Calculated properties

The (10-10) surface of wurtzite GaN (P63mc) (11.2 Å film) was studied in HSE06@PBE, where its ionisation energy equals 6.5 eV. When GaN (P63mc) is measured, the ionisation energy is 7.5 eV (p-type; sum of electron affinity and band gap).